{"compound": "rhombohedral MoBO3", "space_group": "No. 167", "method": "r2SCAN+U", "B0 [GPa]": 192}
{"compound": "cubic Mg3BiN", "space_group": "No. 221", "method": "r2SCAN+rVV10", "B0 [GPa]": 82}
{"compound": "rhombohedral Si2O3Br2", "space_group": "No. 146", "method": "r2SCAN meta-GGA", "B0 [GPa]": 35}
{"compound": "ZnBe4S5", "space_group": "I-4", "method": "r2SCAN meta-GGA", "B0 [GPa]": 93}
{"compound": "monoclinic GaCrVO4Cl", "space_group": "No. 12", "method": "r2SCAN+U", "B0 [GPa]": 94}
{"compound": "monoclinic RaIn4Te7", "space_group": "No. 7", "method": "r2SCAN meta-GGA", "B0 [GPa]": 19}
{"compound": "CaSn4Te5", "space_group": "I4/mmm", "method": "r2SCAN+rVV10", "B0 [GPa]": 45}
{"compound": "orthorhombic NaSrI2Br", "space_group": "No. 62", "method": "r2SCAN meta-GGA", "B0 [GPa]": 21}
{"compound": "monoclinic Sc4TiC4", "space_group": "No. 12", "method": "r2SCAN meta-GGA", "B0 [GPa]": 120}
{"compound": "rhombohedral Ti3TaS6", "space_group": "No. 148", "method": "r2SCAN meta-GGA", "B0 [GPa]": 92}
{"compound": "tetragonal CoMn2O3", "space_group": "No. 131", "method": "r2SCAN+U", "B0 [GPa]": 102}
{"compound": "tetragonal Pd2AuCd", "space_group": "No. 123", "method": "r2SCAN meta-GGA", "B0 [GPa]": 147}